## dehydroxylated pyrophyllite (Al2O11Si4), [010] axis strained uniaxially by +0.75%
DFT-LDA results
calculated band gap: 4.2 eV

## Pd5SbSc (P4/mmm, #123)
HSE results
calculated band gap: 0.0 eV

## BaBiBrO2 (I4mm, #107)
WC results
calculated band gap: 1.5 eV

## ordered Ba0.25Sr0.75S (P4/mmm, #123)
GGA-PBEsol results
calculated band gap: 2.1 eV

## AlIn6P7 (I-4m2, #119)
revM11 results
remark: doubtful: the k-mesh, or the interpolation on it, may be too coarse
calculated band gap: 8.4 eV

## La3NOS2 (C2/m)
DFT-LDA results
calculated band gap: 1.9 eV

## Hf2TiSe3S3 (P1)
HSE06+D3(BJ) results
calculated band gap: 0.7 eV

## CdGeSe4Zn (I-4, #82)
HSE results
calculated band gap: 1.8 eV

## PSSe2Zn (P-1, #2)
HSE06+D3 results
calculated band gap: 2.6 eV

## CdMnO3Zn (P-3m1, #164)
HSE results
remark: not the ground state; doubtful
calculated band gap: 0.8 eV

## AgAu2NaSe2 (C2/m, #12)
r²SCAN results
calculated band gap: 1.4 eV

## Cs2Al2As2S (C2/m)
DFT-LDA results
calculated band gap: 1.6 eV

## MgSe2TeZn2 (Imm2, #44)
SCAN0 results
calculated band gap: 3.1 eV

## AgS4TiY (Imma, #74)
HISS results
calculated band gap: 1.2 eV

## cubic spinel cadmium indate, -1% equibiaxial strain in (110)
HSE03 results
calculated band gap: 2.3 eV

## Br2CsTl (R-3m, #166)
HSE results
calculated band gap: 4.1 eV